DFT results

Formula & Case & Functional & Remark & Result \\
\hline
gas-phase reaction SiH3OCH(CH2N(CH3)2)(CH3) → SiH3OCH(CH2NCH3)(CH3) + CH3 & - & r2SCAN+rVV10//PBE0-D3(BJ) & not checked against measurements & reaction enthalpy at 298 K 293.0 kJ mol⁻¹ \\
gas-phase dissociation Rh(thd)(CO) → Rh(thd) + CO & thd: 2,2,6,6-tetramethyl-3,5-heptanedionato & r2SCAN-D4//ωB97X-D3(BJ) & not checked against measurements; a ground state's spin is unsure & dissociation energy at 0 K 2.72 eV \\
amorphous multicomponent oxide with In, Ga and Zn cations in a mole ratio of 2:1:1 & In atom (bonded to 6 O; 3.76 Å from the defect) at interstitial H (charge -1; as H on metal; nearest metals In at 1.7 Å, Zn at 2.3 Å, Ga at 3.0 Å, In at 3.4 Å and In at 3.4 Å) & r²SCAN & not checked against measurements; a learned potential made the glass; usually not the lowest form at this charge; without the cell's charged background, about 0.2 eV higher per unit of positive charge; with the core hole its sign may differ & initial-state contribution to the In 1s binding energy shift from the average over In atoms in the defect-free film 0.44 eV; initial-state In 1s core-level binding energy shift relative to the same atom in the defect-free structure -0.06 eV \\
SiO$_2$/Si(001) (model 2) & Si atom (bonded to 2 O at 1.61 to 1.62 Å and 2 Si at 2.42 to 2.45 Å; 0.6 Å from the defect's centre; 1.3 Å into the Si from the interface) at a regular Si-Si bond with added Cl (charge -1; 1.1 Å into the Si from the interface) in a stack & PBEsol ΔSCF on HSE06 geometries & atoms' shifts narrowly missed their lab check; one small model of the interface; the passivant doesn't stay bonded at the defect; the frozen core made Si's shifts 12% too large in test molecules & Si 2p CLS vs. the average BE inside defect-free Si 1.18 eV; initial-state Si 2p CLS vs. the mean line of the defect-free Si interior 0.52 eV; final-state relaxation part of the Si 2p chemical shift vs. the average line inside defect-free silicon 0.66 eV \\
α-cristobalite SiO2(101) with 4.9 single silanols per nm² & C atom (in C10H24N3W; bonded to 3 H and C; one of 6 alike) of the adsorbed product of the step O-H* + W(NtBu)2(NMe2)2 → O-W(NtBu)2(NMe2)* + HNMe2, coverage 0.61 per nm² & HSE06 ΔSCF on r2SCAN+rVV10 geometries & not checked against measurements; the product may have lower forms & core-level C 1s binding-energy shift (relative to C bonded to 3 H and C in gaseous W(NtBu)2(NMe2)2) -0.01 eV \\
H loss from GaHF⁺ to give GaF⁺ in the gas phase & - & ωB97M-V//ωB97X-D3(BJ) & not checked against measurements & reaction energy for dissociation at 0 K 3.49 eV \\
the aqueous reaction CH3C(O)OOH + GeH(GeH3)(SiH3)2 → CH3COOH + GeH(GeH3)(SiH3)(OSiH3) & undissociated molecules at 1 mol/L in pure water, no explicit solvent & PBE0-D3(BJ)/SMD//B3LYP-D4 & checked against only a few measurements & free energy of reaction ΔG$_r$ (T = 25 °C) -392.3 kJ mol⁻¹ \\
the reaction Nb(N(CH3)2)5* → Nb(CH3NCH2)(N(CH3)2)4* + H* on Si-terminated NbSi2(10-12) & - & RPBE//rev-vdW-DF2 & the reactant is unbound in this method, so this means little; the top lies below the separated reactants or products & barrier height from the adsorbed reactant to the transition state -0.09 eV \\
gas-phase reaction SiOCl(OH)⁻ → SiO(OH)⁻ + Cl & - & ωB97M-V//ωB97X-D3(BJ) & not checked against measurements & reaction energy for dissociation at 0 K 3.06 eV \\
amorphous In-Zn-O with In:Zn = 1:1 & Zn atom (bonded to 4 O at 1.90 to 2.16 Å), pristine, quenched model 2 & HSE06 on r2SCAN geometries & such values missed their lab check; a learned potential made the glass & ⁶⁷Zn NMR quadrupolar coupling parameter C_Q 35.6 MHz \\
SiO$_2$ on InGaZnO$_4$ (both amorphous) & O atom (bonded to 1 H at 0.97 Å, 2 Zn at 2.05 to 2.15 Å and 1 In at 2.30 Å; bonded to the added H; 5.2 Å into the amorphous InGaZnO4 from the interface) at interstitial H (charge +1; 6.0 Å into the amorphous InGaZnO4 from the interface) in a stack & HSE & one small model of the interface & IAO-derived net atomic charge q(O) in the ground state -0.98 e \\
amorphous multicomponent oxide with In, Ga and Zn cations in a mole ratio of 4:1:1 & In atom (bonded to 6 O; 3.93 Å from the defect) at an O vacancy (charge +2; the missing O was bonded to 2 In and 1 Ga; nearest metals In at 2.1 Å, In at 2.2 Å, Ga at 2.2 Å, In at 3.2 Å and In at 3.9 Å) & r²SCAN & such values missed their lab check, which had only other elements; a learned potential made the glass & indium-115 quadrupolar coupling C_Q -286 MHz; asymmetry η$_Q$ of the quadrupole coupling tensor 0.84 \\
gaseous CoI(CO)2 & name: dicarbonyliodocobalt & r2SCAN-D4//ωB97X-D3(BJ) & not checked against measurements; a ground state's spin is unsure & adiabatic ionization energy (AIE) 8.70 eV \\
hexagonal lanthanum sesquioxide & Li in an interstitial position & r²SCAN & - & Bader charge of the Li atom in charge state +1 0.89 e \\
ring opening of adsorbed cyclo[CCHCHCHCH] to CHCHCHCHC* on Ir(111) & - & r2SCAN+rVV10//rev-vdW-DF2 & not checked against measurements & ΔE$_r$ (each adsorbed species calculated separately) -0.87 eV \\
brookite TiO$_2$ with 2 Ti replaced by Ge in a cell of 8 formula units & one quasi-random cell, stress-free, space group Pc & r2SCAN+rVV10 & not checked against measurements; the brookite cell's phonons weren't tested & smallest lattice constant 5.109 Å; intermediate unit-cell length 5.386 Å; longest unit-cell edge 9.087 Å; V/f.u. 31.26 Å³; maximum atomic displacement from ideal positions 0.09 Å \\
the reaction Hf(NH)Cl4* → HfCl4* + NH* on Hf/N-terminated HfN(100) & - & RPBE//rev-vdW-DF2 & the program warned about an electronic state; the barrier may be too low, as DFT didn't follow the whole path & barrier height from the adsorbed reactant to the transition state 2.10 eV \\
amorphous InGaZnO4 & O atom (bonded to 1 In, 1 Ga and 1 Zn; 3.04 Å from the defect) at an O vacancy holding two H (charge 0; as two H on metals; the missing O was bonded to 1 In, 1 Ga and 1 Zn; nearest metals Ga at 1.9 Å, Zn at 2.3 Å, In at 2.5 Å, Ga at 2.8 Å and Ga at 3.1 Å) & HSE06 on r2SCAN geometries & such values missed their lab check; a learned potential made the glass; includes a lasting rearrangement of the glass & ¹⁷O QCC (C_Q) 5.50 MHz \\
Pca2_1 HfO$_2$ (111) slab in vacuum (5 cation layers) & ε$_{biaxial}$ = -3%, bare slab, polar axis ∥ [001], +/− faces defined by as-cut P & r2SCAN+rVV10 & not checked against measurements; the film left that phase as it relaxed, and what it became depends on the search; the k-mesh can miss a band edge & IP of the P+ surface 7.48 eV; IP (P⁻ surface) 7.49 eV; P+ surface electron affinity 2.64 eV; EA (negative polar face) 2.65 eV; theoretical E$_g$ (counting any surface states) 4.8 eV \\
amorphous TiO2 with 4.1 OH per nm² & reaction OH* + Hacac → acac* + H2O (Hacac = acetylacetone (enol)), 1.46 nm² cell & rev-vdW-DF2//r2SCAN+rVV10 & r2SCAN+rVV10 missed its lab check on barriers; one patch of a glass that a learned potential made & activation barrier relative to the adsorbed state 0.01 eV; E$_{TS}$ − E(separated reactants) -0.95 eV \\
gas-phase Zn(OH)⁺ production via e⁻ + Zn(OH)$_2$ → Zn(OH)⁺ + OH + 2e⁻ & - & CCSD(T)//ωB97X-D3(BJ) & not checked against measurements & thermodynamic threshold energy at 0 K 12.95 eV \\
silicon-rich hydrogenated amorphous silicon nitride (SiN:H) with 13% H (modelled as Si52N56H16) & reaction Si-Si + HF → Si-F + H-Si of one molecule with one Si-Si bond, at one 2.44 Å bond picked for a low product, with the attacked Si bonded to 3 N and 1 Si, and the leaving Si to 3 N and 1 Si at angles of 90°, 114° and 119° to the bond & rev-vdW-DF2 on r2SCAN+rVV10 geometries & not checked against measurements; the glass is a bond-switching model & ΔE(free molecule + empty glass → pre-reaction complex) 0.83 eV \\
corundum (aluminum(III) oxide) & F–Mg complex ($\mathrm{F_{O}}$–$\mathrm{Mg_{Al}}$), ground-state structure at each charge state q & HSE & the pair may not be bound; not checked against measurements & ΔE$_{form}$ at ε$_{vol}$ = -1.5% (hydrostatic), q = -2, E$_F$ at VBM 270 meV; ΔE$_{form}$ at ε$_{vol}$ = +1.5% (hydrostatic), q = -2, E$_F$ at VBM -275 meV; formation enthalpy change of the defect in charge state -2 with -2% equibiaxial strain in the (001) plane, Fermi energy at the valence-band edge 452 meV; formation energy at -1% strain under [100] uniaxial stress relative to the unstrained crystal, charge state -2, energetically most favourable orientation, Fermi level at the valence band maximum 63 meV; formation energy at +1% strain under [100] uniaxial stress relative to the unstrained crystal, charge state -2, energetically most favourable orientation, Fermi level at the valence band maximum -198 meV \\
the gas-phase dissociation GeMe2Et⁻ → GeMe2 + C2H5⁻ & - & ωB97M-V//ωB97X-D3(BJ) & not checked against measurements; a structure keeps a stray imaginary mode & reaction energy for dissociation at 0 K 3.34 eV \\
tetragonal (P42/nmc) ZrO2 with Gd on 12.5% of the cation sites, Ge on 6.25% of the cation sites and compensating vacancies on 3.12% of the O sites & stress-free, one quasi-random Zr26Gd4Ge2O62 cell & r²SCAN & not checked against measurements; the tetragonal cell is distorted, and is tetragonal only on average & average ion-clamped dielectric constant ε$_∞$ 4.87 \\
H at the coincidence interface of Ru(0001) with N-terminated TiN(111) & one solute atom per 1.01 nm², matched at 16:13 surface cells, rotated by 13.9°, TiN strained by 0.3% and 0.3% & RPBE & the same calculation in r2SCAN missed its lab check; an idealized interface, with no sites tried inside the TiN & Δ(2γ_int) per solute atom in the Rice-Wang model, solute on the Ru fracture surface (negative = embrittling) -0.96 eV \\
second transition state in the aqueous cleavage of the Si-N bond of Si(OSi(OH)3)(OH)2-NHSiH3 (a cluster model of nitride with silica on it) by F⁻ & 3 further explicit waters, etchant at 1 mol/L, associative path; at this point: 2 H transfers & ωB97M-V/SMD//B3LYP-D4 & - & Wiberg bond order between the central Si and the leaving N 0.50; partial charge on the central Si from IAO population analysis 1.88 e; leaving N atom charge (IAO) -1.04 e \\
reaction Co(CH3CH(CH3)NC(CH2)NCH(CH3)CH3)(iPr-amd)* → Co(iPr-amd)* + CH3CH(CH3)NC(CH2)NCH(CH3)CH3* on Si-terminated CoSi2(111) & iPr-amd: N,N'-diisopropylacetamidinate & r2SCAN+rVV10//rev-vdW-DF2 & this method puts whole depositions too far uphill & ΔE$_r$ (each adsorbed species calculated separately) -1.21 eV \\
bare Si(100) in the p(2×2) buckled-dimer reconstruction & F atom (bonded to Si of the surface; one of 2 alike) of reacted XeF2 (split into Xe (with no bond to the surface) and 2 × F (on Si)), at a coverage of 0.85/nm² & PBEsol ΔSCF on r2SCAN+rVV10 geometries & its lab check passed, but had no case like this; other products may be lower & F 1s binding energy (referenced to the vacuum level of the adsorbate-free surface, calibrated to one measured line) 690.37 eV \\
amorphous Ga-Zn-O with Ga:Zn = 2:1 & O atom (bonded to 2 Ga and 1 Zn; 3.10 Å from the defect) at an O vacancy holding two H (charge +2; as one H on metal and a hydroxyl; the missing O was bonded to 3 Ga; nearest metals Ga at 1.6 Å, Ga at 2.0 Å, Ga at 2.7 Å, Ga at 3.4 Å and Ga at 3.4 Å) & r²SCAN & not checked against measurements; a learned potential made the glass; includes a lasting rearrangement of the glass; without the cell's charged background, about 0.2 eV higher per unit of positive charge; with the core hole its sign may differ & initial-state contribution to the O 1s binding energy shift from the average over O atoms in the defect-free film 0.24 eV; initial-state O 1s core-level binding energy shift relative to the same atom in the defect-free structure -0.12 eV \\
polar Pca2₁ phase of ZrO$_2$ with 6.25 cat.% Cr and compensating vacancies on 1.56% of O sites & no applied stress, one quasirandom Zr$_{30}$Cr$_2$O$_{63}$ supercell, single-domain homogeneous reversal by way of the T phase (P4_2/nmc) & DFT-LDA & the same calculation in r2SCAN+rVV10 missed its lab check; real films switch at far lower fields & intrinsic coercive field from max. dE/dP along the path, forward switching 18.1 MV/cm; intrinsic coercive field from the maximum slope of the switching path, backward 8.8 MV/cm \\
Si$_{40}$O$_{40}$N$_{18}$C$_{10}$H$_{14}$ model of amorphous SiOCN with 11 at.% hydrogen & one N2 molecule, bottleneck of one simulation cell, ring of 7 Si + 2 N + 5 O, centred 1.76 Å from the closest atom of the pristine glass, closest contact N···O 2.38 Å & r2SCAN+rVV10 & the glass is a bond-switching model; for the intact gas, which may also react with the glass & jump length across the barrier 8.7 Å; maximum host-atom displacement between the endpoints of the migration step 0.2 Å; single-hop migration barrier from the shallower site (coarser settings) 2.41 eV; single-hop migration barrier from the deeper site (coarser settings) 2.41 eV \\